DFT results

crystal; system; functional; remark; result
Si(110):H (1 H per top Si); etch step I2(g) → I (on a further Si) + I (on a further Si), with the surface's Si-Si parted, and Si-H formed (the first reaction of I2 near the Si-Si back bond of (*Si)(*SiH)2SiI), cell area 1.25 nm²; rev-vdW-DF2//r2SCAN+rVV10; not checked against measurements; "adsorption energy E_ads before reaction (negative = exothermic) -0.50 eV; product energy minus the sum of the isolated reactant energies 0.68 eV"
hydroxylated rutile SnO2 (110) surface with terminal and bridging OH densities of 4.7 and 4.7 nm⁻² respectively; reaction O-H* + SnH4 → O-SnH3* + H2 (first ligand exchange), 1.29 nm² supercell; RPBE//r2SCAN+rVV10; "not checked against measurements; sensitive to the slab's thickness"; "E_ads before reaction (negative = bound) 0.19 eV; reaction energy with both reactants and products at infinite separation 0.21 eV; energy of reaction from isolated reactants to isolated products, at the best site identified 0.21 eV; E_rxn with the gaseous product still adsorbed, relative to the separated reactants 0.23 eV; desorption energy of the gaseous product -0.02 eV"
(10-14) CoCl2 with one additional CoCl2 unit; ligand transfer Cl* + H(Me2amd) → Me2amd* + HCl (Me2amd = N,N'-dimethylacetamidinate), which hands Me2amd to the added Co atom (originally bonded to 4 Cl), 1.49 nm² supercell; rev-vdW-DF2//r2SCAN+rVV10; not checked against measurements; "E_ads before reaction (negative = bound) -2.03 eV; energy of the separated products relative to the separated reactants -0.58 eV; energy change from the separated reactants to the products as adsorbed, desorption not included -0.99 eV; product desorption energy 0.41 eV"
(101) face of α-cristobalite (SiO2) bearing 4.9 single silanols (≡Si–OH) per square nanometre; "reaction B-O-H* + AlMe3 → B-O-AlMe2* + CH4 (next cycle's ligand exchange; following O-H* + BCl3 → O-BCl2* + HCl and then O-BCl2* + H2O → O-BCl(OH)* + HCl and then O-BCl(OH)* + H2O → O-B(OH)2* + HCl; the grafted B is bonded to one O of the surface), cell area 1.63 nm²"; rev-vdW-DF2//r2SCAN+rVV10; not checked against measurements; adsorption energy E_ads of the reactant (negative = exothermic) -0.96 eV